DFT results

Crystal	Case	Method	Remark	Stable charge state q at EF = EV (GaN) [e]	Stable charge state for the Fermi level at the GaN conduction band minimum [e]
an O vacancy near the interface of SiO2 on the polar faces of GaN	4.1 Å into the amorphous SiO2 from interface 2, the N face, (000-1), of GaN against SiO2, at a site bonded to 2 Si	HISS	one site in one model; shallow levels aren't counted	2	0.00